compound  symmetry  method  shear modulus [GPa]  Young's modulus [GPa]
S2Ta3  I4/mmm  r²SCAN+rVV10  64  152